First-principles data

compound, space group, functional, remark, result
CsRbNa2S2, P4mm, PBEsol, -, m_h* (harmonic average over directions) 1.246 m_e; G_VRH 11.71 GPa; Hill-averaged Young's modulus 30.13 GPa; C11 43.79 GPa; C12 8.25 GPa
BaNi2Si2O7, I4/mmm, r2SCAN, not the ground state; without LO-TO splitting, highest-frequency Γ mode without LO–TO splitting 812 cm^-1
Sn6SiO8, F-43m, r2SCAN, -, a-axis length 10.36 angstrom; crystallographic density D_x 5.189 g cm⁻³; mean NN distance 1.938 angstrom; mean bond length at the Sn site for 2-fold coordination 2.081 angstrom
triclinic As1 In6 N2 P2 Sb1, "P1, No. 1", r2SCAN, -, crystallographic density D_x 5.747 g cm⁻³; mean NN distance 2.336 angstrom; a-axis length 6.973 angstrom; lattice parameter b 6.975 angstrom; lattice constant c 7.052 angstrom; mean bond length at the As site for 4-fold coordination 2.640 angstrom